Computed values

transition-state theory on HSE06-D3(BJ)//r2SCAN+rVV10 predicts that the reaction Ru(tmm)(CO)3 → Ru(tmm)(CO)2* + CO (Ru(tmm)(CO)3 = tricarbonyl(trimethylenemethane)ruthenium) at a full inhibitor layer of (dimethylamino)dimethyl(3,3,3-trifluoropropyl)silane (bound by SiMe2(C2H4CF3)(NMe2) + H* → SiC5H10F3* + C2H7N; 0.7 per nm²) on methylated amorphous SiO2 with 2.8 Si-CH3/nm² and 1.4 OH/nm² (model of SiOCH) (surface cell area 1.45 nm², p = 10 Pa) (remark: not checked against measurements; one patch of a glass that a learned potential made; the slab may have a lower form; with estimated vibrations) has an Arrhenius activation energy at 250 °C, relative to the adsorbed state of 1.93 eV, a log10 of the first-order rate constant for reaction of the adsorbed species, in s⁻¹, at 250 °C of -5.5, a decadic logarithm of the reverse reaction rate constant, k in s⁻¹, at 250 °C of 12.5, an Arrhenius activation energy for product desorption into the gas phase at 250 °C of 0.11 eV, a log10 of the first-order rate constant for desorption of the gaseous product in s⁻¹ at 250 °C of 12.9 and a log10 of the reactive sticking coefficient at 250 °C of -18.2.